| formula | symmetry | case | expt. | method | remark | result |
|---|---|---|---|---|---|---|
| Zn<sub>3</sub>AuPd<sub>2</sub> | P4/mmm | at 5 GPa | - | GGA-PBEsol | - | average DOS within approximately ±0.2 eV of the Fermi level 0.265 states/eV per atom |
| VZn<sub>2</sub>AcN<sub>4</sub> | I-42m | - | - | GGA-PBEsol | - | frequency of the lowest Γ-point optical mode (negative values denote imaginary frequencies) 134.7 1/cm; average ε<sub>∞</sub> 9.355; long-wavelength index of refraction (isotropic average) 3.059 |
| wurtzite-kesterite ZnAg<sub>2</sub>SiS<sub>4</sub> | - | - | - | MACE-MPA-0 (machine-learned potential) | - | atomic volume 21.5 Å³ per atom |
| Ag2CdGeSe2S2 | P1 | - | - | MACE-MPA-0 (machine-learned potential) | - | compression modulus 46 GPa |
| RhPd<sub>3</sub> | Pm-3m | on the lattice of Pd3Ag | - | r2SCAN+D3(BJ)-ATM | doubtful | mean Fermi velocity ⟨v<sub>F</sub>⟩ 2.543 10⁵ m/s |
| Cu<sub>2</sub>SrSiS<sub>4</sub> | I-42m | +2.4% biaxial strain in the (001) plane | unstrained Cu2SrSiS4 (trigonal): band gap 3.4 eV | SOGGA | - | calculated VBM–CBM gap 0.89 eV |
| InZnY<sub>2</sub> | Amm2 | - | - | GGA-PBEsol | - | Poisson's ratio (Hill) 0.265; longitudinal sound velocity v<sub>l</sub> (polycrystalline) 4.250 km/s; transverse elastic wave velocity in the polycrystal 2.404 km/s; Debye temperature derived from elastic moduli 273.6 K |
| Al<sub>4</sub>Co | I4/mmm | - | Al4Co (phase not stated): formation enthalpy -0.334 eV/atom (298 K) | GGA-PBEsol | - | ΔH<sub>f</sub> -0.25 eV/atom |